Computed values

Crystal & Space group & Method & Solar absorptance of a flat surface [%] & Plasmonic quality factor −ε_1/ε_2 at 633 nm & Optical reflectivity at a wavelength of 633 nm [%] \\
\hline
RbSn2Sb2 & R-3m, No. 166 & r2SCAN+rVV10 & 57 & 0.00 & 41 \\